Simulation summary

crystal & space group & theory & long-time d-shell moment in the paramagnet (maximum over sites) [Bohr magnetons] & instantaneous d-shell moment (maximum over sites) [Bohr magnetons] & quasiparticle mass renormalisation \\
\hline
CuSe & C2/m & PBEsol+DMFT & 0.005 & 0.368 & 1.002 \\